Calculated properties

Within r2SCAN+rVV10, TiGeO<sub>4</sub> (Pnc2, No. 30) (remark: doubtful: it includes the strain energy of another functional's geometry) is found to have an energy of mixing from GeO2 and TiO2 in the Pbcn structure of 13.45 meV/atom.